Mobile holes (h⁺) in Ca4GeP4 (space group #137) was studied in HSE06 + SOC, where its largest ratio of power factor to scattering time at 300 K equals 9.2 ×10¹⁰ W/(m K² s), its largest ratio of power factor to scattering time at 600 K equals 25 ×10¹⁰ W/(m K² s) and its largest ratio of power factor to scattering time at 900 K equals 39 ×10¹⁰ W/(m K² s). Within HSE06 + SOC, mobile holes (h⁺) in stannite-type Cu2CdGeTe4 is found to have a largest ratio of power factor to scattering time at 300 K of 4.8 ×10¹⁰ W/(m K² s), a largest ratio of power factor to scattering time at 600 K of 15 ×10¹⁰ W/(m K² s) and a largest ratio of power factor to scattering time at 900 K of 30 ×10¹⁰ W/(m K² s). Electrons in IrGeP (space group Pmn21) was studied in r²SCAN + SOC (remark: The undoped crystal's own electrons and holes change the coefficient by 10 μV/K or more up to 10¹⁸ per cm³ at 300 K, up to 10²⁰ at 600 K and up to 10²⁰ at 900 K, and the second set's often at heavier doping and lower temperature too. Those values, of which some even have their sign reversed, hang on the gap, and on giving electrons and holes the same relaxation time. r2SCAN usually makes a gap too narrow. HSE06 gives these bands a gap of 0.45 eV), where its largest ratio of power factor to scattering time at 300 K equals 10 ×10¹⁰ W/(m K² s), its largest ratio of power factor to scattering time at 600 K equals 26 ×10¹⁰ W/(m K² s) and its largest ratio of power factor to scattering time at 900 K equals 44 ×10¹⁰ W/(m K² s). Electrons in YSbF8 (space group P21/m) was studied in r²SCAN + SOC, where its largest ratio of power factor to scattering time at 300 K equals 3.9 ×10¹⁰ W/(m K² s), its largest ratio of power factor to scattering time at 600 K equals 10 ×10¹⁰ W/(m K² s) and its largest ratio of power factor to scattering time at 900 K equals 17 ×10¹⁰ W/(m K² s). Within r²SCAN + SOC, electron transport in LiH4IO6·H2O (space group #2) is found to have a largest ratio of power factor to scattering time at 300 K of 3.5 ×10¹⁰ W/(m K² s), a largest ratio of power factor to scattering time at 600 K of 8.5 ×10¹⁰ W/(m K² s) and a largest ratio of power factor to scattering time at 900 K of 13 ×10¹⁰ W/(m K² s). Within r²SCAN + SOC, mobile holes (h⁺) in AgAsS (space group #62) (remark: The undoped crystal's own electrons and holes change the coefficient by 10 μV/K or more up to 10¹⁸ per cm³ at 300 K, up to 10¹⁹ at 600 K and up to 10²⁰ at 900 K, and the second set's often at heavier doping and lower temperature too. Those values, of which some even have their sign reversed, hang on the gap, and on giving electrons and holes the same relaxation time. r2SCAN usually makes a gap too narrow. HSE06 gives these bands a gap of 0.60 eV) is found to have a maximum power factor per unit relaxation time (PF/τ) for Seebeck magnitudes ≥ 100 μV/K at 300 K of 3.2 ×10¹⁰ W/(m K² s) and a maximum power factor per unit relaxation time (PF/τ) for Seebeck magnitudes ≥ 100 μV/K at 600 K of 8.5 ×10¹⁰ W/(m K² s). Electron transport in Mg2TaN3 (space group #36) was studied in HSE06 + SOC, where its maximum power factor per unit relaxation time (PF/τ) for Seebeck magnitudes ≥ 100 μV/K at 300 K equals 6.5 ×10¹⁰ W/(m K² s). Within r²SCAN + SOC, mobile holes (h⁺) in phosphorus oxynitride (space group #9) is found to have a maximum power factor per unit relaxation time (PF/τ) for Seebeck magnitudes ≥ 100 μV/K at 300 K of 9.0 ×10¹⁰ W/(m K² s). Within r²SCAN + SOC, holes in Sr(SCN)2 (space group C2/c) is found to have a largest ratio of power factor to scattering time at 300 K of 13 ×10¹⁰ W/(m K² s), a largest ratio of power factor to scattering time at 600 K of 19 ×10¹⁰ W/(m K² s) and a largest ratio of power factor to scattering time at 900 K of 22 ×10¹⁰ W/(m K² s). Within HSE06 + SOC, mobile holes (h⁺) in MgHgSn2As4 (space group #82) is found to have a largest ratio of power factor to scattering time at 300 K of 8.1 ×10¹⁰ W/(m K² s), a largest ratio of power factor to scattering time at 600 K of 28 ×10¹⁰ W/(m K² s) and a largest ratio of power factor to scattering time at 900 K of 52 ×10¹⁰ W/(m K² s). Within HSE06 + SOC, electrons in BaAl2Si2O8 (space group P-3) is found to have a largest ratio of power factor to scattering time at 300 K of 2.9 ×10¹⁰ W/(m K² s), a largest ratio of power factor to scattering time at 600 K of 8.0 ×10¹⁰ W/(m K² s) and a largest ratio of power factor to scattering time at 900 K of 14 ×10¹⁰ W/(m K² s). Within HSE06 + SOC, electron transport in K2LiBO3 (space group #5) is found to have a largest ratio of power factor to scattering time at 300 K of 3.1 ×10¹⁰ W/(m K² s), a largest ratio of power factor to scattering time at 600 K of 8.5 ×10¹⁰ W/(m K² s) and a largest ratio of power factor to scattering time at 900 K of 15 ×10¹⁰ W/(m K² s). Within HSE06 + SOC, holes in Mg2Te3O8 (space group C2/c) is found to have a largest ratio of power factor to scattering time at 300 K of 17 ×10¹⁰ W/(m K² s), a largest ratio of power factor to scattering time at 600 K of 25 ×10¹⁰ W/(m K² s) and a largest ratio of power factor to scattering time at 900 K of 28 ×10¹⁰ W/(m K² s). Mobile holes (h⁺) in antiperovskite Ca3SnO (space group #221) was studied in r²SCAN + SOC (remark: The undoped crystal's own electrons and holes change the coefficient by 10 μV/K or more up to 10¹⁸ per cm³ at 300 K, up to 10¹⁹ at 600 K and up to 10¹⁹ at 900 K, and the second set's often at heavier doping and lower temperature too. Those values hang on the gap, and on giving electrons and holes the same relaxation time. r2SCAN usually makes a gap too narrow. HSE06 gives these bands a gap of 0.23 eV), where its largest ratio of power factor to scattering time at 300 K equals 3.3 ×10¹⁰ W/(m K² s), its largest ratio of power factor to scattering time at 600 K equals 13 ×10¹⁰ W/(m K² s) and its largest ratio of power factor to scattering time at 900 K equals 28 ×10¹⁰ W/(m K² s). Within r²SCAN + SOC, mobile holes (h⁺) in Gd2S3-type yttria is found to have a largest ratio of power factor to scattering time at 300 K of 27 ×10¹⁰ W/(m K² s), a largest ratio of power factor to scattering time at 600 K of 34 ×10¹⁰ W/(m K² s) and a largest ratio of power factor to scattering time at 900 K of 36 ×10¹⁰ W/(m K² s). Within r²SCAN + SOC, holes in Ca5Sb3F (space group I4/mcm) (remark: The undoped crystal's own electrons and holes change the coefficient by 10 μV/K or more up to 10¹⁹ per cm³ at 900 K, and the second set's often at heavier doping and lower temperature too. Those values hang on the gap, and on giving electrons and holes the same relaxation time. r2SCAN usually makes a gap too narrow. HSE06 gives these bands a gap of 0.81 eV) is found to have a largest ratio of power factor to scattering time at 300 K of 3.1 ×10¹⁰ W/(m K² s), a largest ratio of power factor to scattering time at 600 K of 11 ×10¹⁰ W/(m K² s) and a largest ratio of power factor to scattering time at 900 K of 20 ×10¹⁰ W/(m K² s).